Calculated properties

Task: estimate the DFT-LDA result for rhombohedral CaSnC2O6 in R-3, rhombohedral (-1.5% biaxial strain in the (0001) plane).
Answer: theoretical VBM–CBM gap 3.32 eV

Task: estimate the GGA-PBEsol result for monoclinic Bi2InS4I in C2/m, monoclinic (-1.5% biaxial strain in the (001) plane).
Answer: volume per atom 26.1 Å3/atom

Task: estimate the HSE result for cubic ZnPtSn in F-43m, cubic.
Answer: volume per atom 19.6 Å3/atom

Q: What does DFT-LDA give for rhombohedral NaLi5Se6 in R32, rhombohedral?
A: The theoretical VBM–CBM gap is 0.00 eV.

Task: estimate the GGA-PBEsol result for orthorhombic ordered Sc3Hf0.5Zr0.5 in Pmm2, orthorhombic.
Answer: theoretical VBM–CBM gap 0.00 eV

Q: What does GGA-PBEsol give for trigonal In2AlN3 in P3m1, trigonal (+1.5% uniaxial strain along [0001])?
A: The volume per atom is 13.8 Å3/atom.

Task: estimate the r2SCAN+D3(BJ)-ATM result for tetragonal SrInAlS4 in P4/nbm, tetragonal.
Answer: volume per atom 25.1 Å3/atom

Q: What does HSE give for RbAsS3 in Immm?
A: The theoretical minimum direct energy gap is 2.565 eV.